Calculated properties

compound; space group; method; result
rhombohedral CsRhF7; No. 146; DFT-r2SCAN; net moment 0.33 μB per atom
monoclinic BaSrHf2Te6; No. 11; r2SCAN+rVV10; energy of formation -1.39 eV per atom
rhombohedral K3LiNiCl6; No. 166; r2SCAN+U+rVV10; energy of formation -1.84 eV per atom
monoclinic Li2ZnAl2S5; No. 5; DFT-r2SCAN; net moment 0.00 μB per atom